Computed values

Crystal	Symmetry	Method	Remark	E_form [eV atom⁻¹]
tetragonal BaNiS₂	P4/nmm, #129	r²SCAN	doubtful: it includes the strain energy of another functional's geometry	-1.41